| compound | symmetry | method | result |
|---|---|---|---|
| Ni15VSi8O32 | R-3m | r2SCANh | electronic band gap (r2SCANh hybrid meta-GGA) 1.96 eV |
| Mg3NiV4P16O48 | #3 | r2SCANh | electronic band gap (r2SCANh hybrid meta-GGA) 1.97 eV |
| La16Ni7VO24F16 | #2 | r2SCANh | electronic band gap (r2SCANh hybrid meta-GGA) 1.61 eV |
| Ru2O5 | #136 | r2SCANh | electronic band gap (r2SCANh hybrid meta-GGA) 1.25 eV |
| Ba2Sr2Ni8V7MoO32 | #1 | r2SCANh | electronic band gap (r2SCANh hybrid meta-GGA) 1.42 eV; difference between the direct and fundamental band gaps (r2SCANh) 0.00 eV |